Formula, Space group, Theory, Magnetic moment [μB per atom]
tetragonal Mg3 Sb2, "I-42d, #122", DFT-r2SCAN, 0.00
tetragonal Cs2 Cu5 Li1 Se6, "P-4m2, #115", DFT-r2SCAN, 0.00
Fr2SiO3, C2/m, DFT-PBEsol, 0.00
triclinic B9 Cu4 Se9, "P-1, #2", r2SCANh, 0.00